the GeIr$_2$Mg$_2$ (011) surface (space group Immm) (outermost layer Ge, subsurface Ir and, on the other side, outermost layer Ir, subsurface Mg) was studied in r2SCAN meta-GGA, where its surface energy averaged over both terminations equals 1.70 J/m^2 and its mean direction-averaged surface stress (tensile positive) equals 0.9 N/m.

the GeP$_3$S$_4$Y$_8$ (10$\bar{1}$1) surface (space group R$\bar{3}$m) (outermost layer a half layer of Y, subsurface P$_2$S$_2$ and, on the other side, outermost layer a half layer of Y, subsurface GePS$_2$) was studied in r2SCAN meta-GGA, where its surface energy averaged over both terminations equals 1.59 J/m^2 and its mean direction-averaged surface stress (tensile positive) equals -0.2 N/m.

Within r2SCAN meta-GGA, the (110) surface of LaPd4Sb (space group Cmmm) (ending in half a plane of Pd over PdSb and, on the other side, ending in half a plane of Pd over LaPd) is found to have a surface energy averaged over both terminations of 1.24 J/m^2 and a mean direction-averaged surface stress (tensile positive) of 1.7 N/m.

Within r2SCAN meta-GGA, the Cr$_3$Ga$_2$V$_3$ (10$\bar{1}$1) surface (space group R32) (outermost layer VCrGa, subsurface Cr and, on the other side, outermost layer V, subsurface VCrGa) is found to have a surface energy averaged over both terminations of 2.13 J/m^2 and a mean direction-averaged surface stress (tensile positive) of 1.3 N/m.

Within r2SCAN meta-GGA, the C15 Laves phase BaRh$_2$ (111) surface (outermost layer Rh, subsurface Ba and, on the other side, outermost layer Ba, subsurface 3 Rh) is found to have a surface energy averaged over both terminations of 0.86 J/m^2 and a mean direction-averaged surface stress (tensile positive) of 2.3 N/m.

the Cd$_3$SeTe$_2$ (101) surface (space group Cc) (outermost layer Cd, subsurface CdTe$_2$Se) was studied in r2SCAN+rVV10, where its surface energy averaged over both terminations equals 0.40 J/m^2 and its mean direction-averaged surface stress (tensile positive) equals 0.3 N/m.

Within r2SCAN meta-GGA, the La$_2$PdPt (100) surface (space group Amm2) (outermost layer LaPt, subsurface LaPd and, on the other side, outermost layer LaPd, subsurface LaPt) is found to have a surface energy averaged over both terminations of 1.06 J/m^2 and a mean direction-averaged surface stress (tensile positive) of 1.1 N/m.

the NbTi$_6$Zn$_5$ (021) surface (space group Cmmm) (outermost layer Zn, subsurface Ti and Zn and, on the other side, outermost layer Ti, subsurface Zn, Ti and Zn) was studied in r2SCAN meta-GGA, where its surface energy averaged over both terminations equals 1.97 J/m^2 and its mean direction-averaged surface stress (tensile positive) equals 0.4 N/m.

Within r2SCAN meta-GGA, the μ-Co$_7$Nb$_6$ (0001) surface (outermost layer 3 Co, subsurface Nb and, on the other side, outermost layer Nb, subsurface Co) is found to have a surface energy averaged over both terminations of 2.62 J/m^2 and a mean direction-averaged surface stress (tensile positive) of 1.5 N/m.

Within r2SCAN meta-GGA, the Gd$_5$La$_3$O$_{12}$ (101) surface (space group I2$_1$2$_1$2$_1$) (outermost layer GdO, subsurface O and Gd$_2$O$_2$ and, on the other side, outermost layer O, subsurface GdO, La$_2$O$_2$, GdO, O and LaO$_2$) is found to have a surface energy averaged over both terminations of 1.11 J/m^2, an occupied surface-state energy relative to the VBM of 0.29 eV, an energy of the lowest unoccupied surface state below the CBM of 0.55 eV and a mean direction-averaged surface stress (tensile positive) of 0.2 N/m.

the AsCdSbSn (110) surface (space group Cc) (outermost layer Cd, subsurface As and, on the other side, outermost layer Sb, subsurface Cd, Sb and Sn) was studied in r2SCAN+rVV10, where its surface energy averaged over both terminations equals 0.63 J/m^2 and its mean direction-averaged surface stress (tensile positive) equals 1.1 N/m.

Within r2SCAN+rVV10, the Mn$_2$Te$_4$Zn (100) surface (space group Fd$\bar{3}$m) (outermost layer a half layer of Zn, subsurface 2 Te) is found to have a surface energy averaged over both terminations of 0.47 J/m^2 and a mean direction-averaged surface stress (tensile positive) of 1.3 N/m.

Within r2SCAN meta-GGA, the ordered SrRuGe$_{0.5}$Si$_{0.5}$ (001) surface (space group P4mm) (outermost layer Sr, subsurface Ge and, on the other side, outermost layer Sr, subsurface Si) is found to have a surface energy averaged over both terminations of 0.25 J/m^2 and a mean direction-averaged surface stress (tensile positive) of 0.6 N/m.

the ordered LaPd$_2$In$_{0.5}$Ga$_{1.5}$ (001) surface (space group P$\bar{4}$m2) (outermost layer a half layer of Pd, subsurface La and, on the other side, outermost layer a half layer of Pd, subsurface InGa) was studied in r2SCAN meta-GGA, where its surface energy averaged over both terminations equals 1.22 J/m^2 and its mean direction-averaged surface stress (tensile positive) equals 0.6 N/m.

Within r2SCAN meta-GGA, the PuSn$_3$ (110) surface (space group Pm$\bar{3}$m) (outermost layer 2 Sn, subsurface PuSn and, on the other side, outermost layer PuSn, subsurface 2 Sn) is found to have a surface energy averaged over both terminations of 0.78 J/m^2 and a mean direction-averaged surface stress (tensile positive) of 0.9 N/m.

Within r2SCAN+rVV10, the AsCdInS (01$\bar{1}$8) surface (space group R3m) (outermost layer AsCdInS, subsurface AsCdInS) is found to have a surface energy averaged over both terminations of 0.62 J/m^2 and a mean direction-averaged surface stress (tensile positive) of 0.5 N/m.